Computed values

Cd2ZnTe3 (P1), Al substituting for Zn (site 2 of 2), 1 in 4 / r2SCAN / theoretical widest band gap in the vicinity of the Fermi level: 1.050 eV / theoretical ε(lowest unoccupied) − ε(highest occupied): 0.000 eV
SnZnS<sub>2</sub> (P6<sub>3</sub>mc), 2D sheet, number of layers: 3 / rVV10 / cleaving energy: 1.11 J m-2